Ta2SnTe6 [#12]; r²SCAN+rVV10; bulk modulus: 31 GPa
Cs2K4IBr5 [#65]; PET-OMat-S (machine-learned potential); bulk modulus: 11 GPa
CsHO [#36]; PET-MAD-S 1.6 (machine-learned potential); bulk modulus: 21 GPa
CrMnSe4 [#10]; rVV10; bulk modulus: 46 GPa
Al2Te5 [I4/m]; HSE06; bulk modulus: 15 GPa
Co4Al5Si [#12]; PET-OMat-S (machine-learned potential); bulk modulus: 145 GPa
CaCu3Si4O12 [#204]; B3LYP; bulk modulus: 261 GPa
Y6NiSi2 [#189]; PBEsol; bulk modulus: 68 GPa
Cs2RbCr3Se6 [#8]; HSE06; bulk modulus: 46 GPa
MgHgSi2As4 [Ama2]; r2SCAN; bulk modulus: 61 GPa
NiIn3 [P42/mnm]; SevenNet-0 (machine-learned potential); bulk modulus: 69 GPa
Y2RhAl8 [#123]; HSE06; bulk modulus: 92 GPa
Sc6GeS5 [#12]; PBEsol; bulk modulus: 103 GPa
BeHg3Te4 [I-42m]; PBEsol; bulk modulus: 46 GPa
Ni2GaSi [#123]; PBEsol; bulk modulus: 177 GPa
MgPd6Ga8 [R-3]; PBEsol; bulk modulus: 123 GPa
SrNi2In2 [C2/m]; MACE-MPA-0 (machine-learned potential); bulk modulus: 44 GPa
Ag5Cu [#164]; SevenNet-0 (machine-learned potential); bulk modulus: 94 GPa
ordered CdSiSb0.5As1.5 [#5]; SevenNet-l3i5 (machine-learned potential); bulk modulus: 51 GPa
Li8ZnCdN4 [P2/m]; PET-OMat-S (machine-learned potential); bulk modulus: 64 GPa
ordered ZnSe0.5Te0.375S0.125 [#160]; Stillinger-Weber (force field); bulk modulus: 81 GPa
EuGa [#12]; PBEsol; bulk modulus: 43 GPa
ordered Cd0.2Zn0.8Te [#82]; PBEsol; bulk modulus: 48 GPa
SrCuInS3 [P21/m]; SevenNet-0 (machine-learned potential); bulk modulus: 50 GPa